Simulation summary

Q: What does RPBE give for HgAg2Sr (001) in Cmcm, #63 (slab thickness = 3.8 Å)?
A: The vacuum work function is 3.5 eV.

Task: estimate the PBE+D3(BJ) result for a 2D form of VAsBr in P3m1, #156 (layer count 2) (remark: doubtful).
Answer: vacuum work function 3.8 eV

Q: What does PW91 give for the (11-20) surface of In2Bi in P63/mmc (8.1 Å film)?
A: The vacuum work function is 3.6 eV.

Task: estimate the LDA result for FeCo (100) in Cmmm, #65 (slab thickness = 9.9 Å).
Answer: vacuum work function 4.0 eV

Q: What does GGA-PBEsol give for Nb3CN2 (010) in Amm2, #38 (slab thickness = 9.1 Å)?
A: The vacuum work function is 4.2 eV.

Task: estimate the LDA result for Co2Fe (0001) in P-3m1, #164 (slab thickness = 12.3 Å).
Answer: vacuum work function 5.3 eV

Task: estimate the r²SCAN result for the (010) surface of Ti6C5N in C2/m (9.0 Å film).
Answer: vacuum work function 4.0 eV

Task: estimate the LDA result for a (11-20)-oriented film of AlB2 (aluminum diboride) (~8 Å thick, outermost Al replaced by Mn).
Answer: vacuum work function 5.8 eV

Task: estimate the GGA-PBEsol result for the (10-10) face of WN (tungsten mononitride) in P63mc, #186 (slab thickness = 5.1 Å).
Answer: vacuum work function 5.2 eV
As measured, WN (phase not stated) has a work function of 5 eV (capacitor top electrode material).

Task: estimate the GGA-PBE result for the (10-10) face of PdTe2 (palladium ditelluride) in P-3m1, #164 (slab thickness = 14.0 Å).
Answer: vacuum work function 4.7 eV

Task: estimate the GGA-PBEsol result for Al2CuCo (100) in Pmn21, #31 (slab thickness = 8.3 Å).
Answer: vacuum work function 4.7 eV

Task: estimate the AM05 result for the (110) surface of In2TeSe in P4/mmm (12.2 Å film).
Answer: vacuum work function 4.4 eV